1. beta-Ga2O3 (space group C2/m), S on O's site next to Zn on Ga's site, charge 0, spin 1/2, on the Ga site with 4 O at a mean 1.84 Å and the O site with 3 Ga at a mean 1.91 Å, about Cs symmetry: PBEsol on HSE06 geometries (remark: this charge is never the stable one) net spin magnetization summed over all Ga sites 0.01 electrons, net spin magnetization summed over all O sites 0.37 electrons, net spin magnetization summed over all S sites 0.59 electrons, net spin magnetization summed over all Zn sites 0.03 electrons